Calculations on Mo1 Nb1 Pt6 [P6̄m2, hexagonal] (under uniaxial strain of -2% in the [0001] direction) with r²SCAN+rVV10 yield a density of states within about 0.2 eV of the Fermi energy of 0.576 states/eV per atom.
With revPBE, we obtain for S1 Sb1 Te2 Y2 [P3̄m1, trigonal] a density of states within about 0.2 eV of the Fermi energy of 0.544 states/eV per atom.
Calculations on Mn1 Ni2 Pt1 [R3̄m, rhombohedral] with LDA (remark: not the ground state) yield a density of states within about 0.2 eV of the Fermi energy of 1.613 states/eV per atom, a Fermi velocity averaged over the Fermi surface of 2.428 10⁵ m/s, a near-EF spin polarization of 10.96 % and a maximum local spin moment of 1.694 Bohr magnetons.
Calculations on Ge1 Pd4 Si1 [P6̄m2, hexagonal] with PBEsol yield a density of states within about 0.2 eV of the Fermi energy of 0.510 states/eV per atom.